First-principles data

compound & space group & system & functional & remark & surface formation energy [J m-2] \\
\hline
NaZnAs & P4/nmm & (100) surface, 6.2 Å film & PET-OMAD-S+D3(BJ) (machine-learned potential) & - & 0.92 \\
Ga$_{2}$Al$_{2}$PAs$_{3}$ & R3m, rhombohedral & (11$\bar{2}$0)-oriented surface, film thickness 9.8 Å & MACE-MPA-0 (machine-learned potential) & - & 0.64 \\
rocksalt nickel oxide & - & (110)-oriented surface, film thickness 4.5 Å & DFT (PBE) & not the ground state; doubtful & 0.84 \\
NiAs-type lanthanum monoiodide & - & (11$\bar{2}$0)-oriented surface, film thickness 9.9 Å & r2SCAN+rVV10 & - & 0.78 \\
zirconium titanate & Pmma, orthorhombic & (100)-oriented surface, film thickness 9.7 Å & r2SCAN+rVV10 & - & 1.10 \\
Bi$_{4}$PO$_{4}$Cl & C2/m, monoclinic & (010)-oriented surface, film thickness 7.8 Å & WC & doubtful: it includes the strain energy of another functional's geometry & 0.72 \\
GaAlSb$_{2}$ & R3m, rhombohedral & (11$\bar{2}$0)-oriented surface, film thickness 8.8 Å & DFT (PBE) & - & 0.49 \\
InGaAlAs$_{3}$ & P3m1, trigonal & (11$\bar{2}$0)-oriented surface, film thickness 4.2 Å & DFT-LDA & doubtful: it includes the strain energy of another functional's geometry & 0.64 \\